Calculations on AuCu4Ag2In2 (C2/m) with PET-OMat-S (machine-learned potential) yield a volume of 16 Å³ per atom.

With DFT-LDA, we obtain for Ta2GaCl6 (C2/m) a density of states within about 0.2 eV of the Fermi level of 0.186 states/eV per atom.

Calculations on Tl2O (thallium(I) oxide) (R-3m) (+1.5% strain along [11-20], no Poisson relaxation) with r²SCAN+D3(BJ) (remark: doubtful) yield a hole mass (harmonic mean over directions) of 0.258 m_e.

With HSE06 hybrid DFT, we obtain for Li3TaSe4 (I-42m) a formation energy of -1.1 eV per atom.